Calculated properties

| crystal | space group | theory | result |
|---|---|---|---|
| Al2Ba3P4 | Pnma | HSE06 | calculated least direct gap 2.02 eV; calculated band gap with spin-orbit coupling 2.01 eV |
| BaCaTe4 | I422 | HSE06 | calculated least direct gap 1.93 eV |